tetragonal BaLa2Se4 (I-42d) by HSE06 hybrid DFT → computed Eg (direct) 2.60 eV, computed E_gap with SO coupling 2.43 eV, computed smallest same-k valence-to-conduction gap with SOC 2.43 eV